rhombohedral Sc2SeP (R3m) was studied in DFT (PBEsol), where its θD from elastic constants equals 465.7 K.
Within DFT (PBEsol), monoclinic SrSnP2O8 (C2/m) is found to have a θD from elastic constants of 453.2 K.
Within DFT (PBEsol), LaLuNSeF (C2/m) is found to have a θD from elastic constants of 255.9 K.
Within DFT (PBEsol), orthorhombic Ca3ZnO4 (Cmmm) is found to have a θD from elastic constants of 532.2 K.
Within PET-MAD-S 1.6 (machine-learned potential), rhombohedral Nb2WB6 (R-3m) is found to have a θD from elastic constants of 664.9 K.
SrCa3Cl8 (Pm-3m) was studied in PET-OMat-S (machine-learned potential), where its θD from elastic constants equals 240.5 K.
rhombohedral ScSbO3 (R3m) was studied in DFT (PBEsol), where its θD from elastic constants equals 361.4 K.
Within DFT (PBEsol), trigonal In4PSb3 (P3m1) is found to have a θD from elastic constants of 204.3 K.
monoclinic In8P3As4Sb (Pm) was studied in DFT (PBEsol), where its θD from elastic constants equals 244.5 K.
Within DFT (PBEsol), YAlCO (R-3m) is found to have a θD from elastic constants of 682.5 K.
orthorhombic CrRu5 (Cmmm) was studied in DFT (PBEsol), where its θD from elastic constants equals 542.4 K.
Within DFT-LDA, Pb2TeCl2 (P-3m1) is found to have a θD from elastic constants of 161.4 K.
Mn6AlGa2Si3 (Immm) was studied in MACE-MPA-0 (machine-learned potential), where its θD from elastic constants equals 442.5 K.
orthorhombic HfWO4 (Cmmm) was studied in DFT (PBEsol), where its θD from elastic constants equals 402.3 K.
hexagonal CsScTe2 (P63/mmc) was studied in BEEF-vdW, where its θD from elastic constants equals 180.7 K.
Within MACE-MPA-0+D3(BJ) (machine-learned potential), monoclinic MgSiPSb (Cc) is found to have a θD from elastic constants of 281.3 K.
YAg4Zn2 (I4/mmm) was studied in DFT (PBEsol), where its θD from elastic constants equals 221.1 K.
Within DFT (PBEsol), InGa2SbAs2 (Imm2) is found to have a θD from elastic constants of 262.6 K.
rhombohedral LaHfP2 (R-3m) was studied in DFT (PBEsol), where its θD from elastic constants equals 354.4 K.
Within DFT (PBEsol), orthorhombic NbMoGe2Si2 (Amm2) is found to have a θD from elastic constants of 596.3 K.
Within DFT (PBEsol), tetragonal Zn2AsBr (I-42d) is found to have a θD from elastic constants of 212.7 K.
Zr2GaN (R-3m) was studied in DFT (PBEsol), where its θD from elastic constants equals 451.0 K.
tetragonal YGa2AlN4 (I-4) was studied in DFT (PBEsol), where its θD from elastic constants equals 483.4 K.
monoclinic Hg5SSeTe3 (Cm) was studied in DFT (PBEsol), where its θD from elastic constants equals 142.3 K.